gaseous Cr(CO)5(thf), thf: tetrahydrofuran
functional: ωB97M-V//PBE0-D3(BJ)
multiplicity of the most stable spin state: 1

gaseous Re(OMe), name: methoxorhenium
functional: ωB97M-V//ωB97X-D3(BJ)
GS spin multiplicity: 5

gaseous AsI
functional: ωB97M-V//PBE0-D3(BJ)
multiplicity of the most stable spin state: 3

gaseous WCl4(OH)⁻, anion of: tetrachloro(hydroxo)tungsten
functional: ωB97M-V//ωB97X-D3(BJ)
GS spin multiplicity: 3

gaseous RuBr2, name: ruthenium dibromide
functional: ωB97M-V//ωB97X-D3(BJ)
GS spin multiplicity: 5

gaseous Si(OH)3
functional: ωB97M-V//PBE0-D3(BJ)
multiplicity of the most stable spin state: 2

gaseous AsS2⁻, anion of: arsenic disulfide
functional: ωB97M-V//ωB97X-D3(BJ)
GS spin multiplicity: 1

gaseous TiCl2I⁺, cation of: dichloroiodotitanium
functional: ωB97M-V//ωB97X-D3(BJ)
GS spin multiplicity: 1